Computed values

monoclinic HfO2 (space group P21/c), N on O's site next to interstitial H, on the O site with 3 Hf neighbours at a mean 2.08 Å, net spin 1 μB at charge +3 and 0 μB at charge +2, in a metastable form at charge +3; HISS (remark: it has rearranged away from the named sites; one charge is never the lowest (negative U); the pair isn't bound at some charges; such values missed their lab check); relaxation energy in charge state +3, from the equilibrium geometry of charge state +2: 1.45 eV; Huang–Rhys factor in charge state +3, starting from the geometry of charge state +2: 34; effective phonon frequency ħΩ for charge state +3 in the +3/+2 configuration coordinate diagram: 38 meV; relaxation energy in charge state +2, from the equilibrium geometry of charge state +3: 1.61 eV; Huang–Rhys factor in charge state +2, starting from the geometry of charge state +3: 38; effective phonon frequency ħΩ for charge state +2 in the +3/+2 configuration coordinate diagram: 38 meV
alpha-quartz SiO2 (space group P3221), interstitial H next to interstitial O, net spin 0 μB at charge +1 and 1 μB at charge 0, in a metastable form at charge 0; r2SCAN (remark: a lower electronic state was found; such values missed their lab check); relaxation energy in charge state +1, from the equilibrium geometry of charge state 0: 2.26 eV; relaxation energy in charge state 0, from the equilibrium geometry of charge state +1: 4.67 eV
beta-Si$_{3}$N$_{4}$ (space group P6$_{3}$/m, #176), point defect Pt$_{i}$, M$_{tot}$ = 1 μ_B at q = +1, M$_{tot}$ = 0 μ_B at q = 0; r2SCAN (remark: such values missed their lab check); relaxation energy in charge state +1, from the equilibrium geometry of charge state 0: 1.00 eV; relaxation energy in charge state 0, from the equilibrium geometry of charge state +1: 1.39 eV
4H-SiC, point defect Au$_{Si}$, hexagonal Si site, spin moment 2 μB in charge state +1 and 3 μB in charge state 0; r2SCAN (remark: such values missed their lab check); relaxation energy in charge state +1, from the equilibrium geometry of charge state 0: 0.19 eV; Huang–Rhys factor in charge state +1, starting from the geometry of charge state 0: 2.5; effective phonon frequency ħΩ for charge state +1 in the +1/0 configuration coordinate diagram: 54 meV; relaxation energy in charge state 0, from the equilibrium geometry of charge state +1: 0.21 eV; Huang–Rhys factor in charge state 0, starting from the geometry of charge state +1: 2.7; effective phonon frequency ħΩ for charge state 0 in the +1/0 configuration coordinate diagram: 59 meV
diamond cubic Si (space group Fd$\bar{3}$m, #227), F$_{i}$–Au$_{Si}$, M$_{tot}$ = 0 μ_B at q = +2, M$_{tot}$ = 1 μ_B at q = +1; r2SCAN (remark: it has rearranged away from the named sites; one charge would lose its carrier to a band; such values missed their lab check); relaxation energy in charge state +2, from the equilibrium geometry of charge state +1: 0.08 eV; Huang–Rhys factor in charge state +2, starting from the geometry of charge state +1: 6.2; effective phonon frequency ħΩ for charge state +2 in the +2/+1 configuration coordinate diagram: 12 meV; relaxation energy in charge state +1, from the equilibrium geometry of charge state +2: 0.06 eV; Huang–Rhys factor in charge state +1, starting from the geometry of charge state +2: 4.8; effective phonon frequency ħΩ for charge state +1 in the +2/+1 configuration coordinate diagram: 11 meV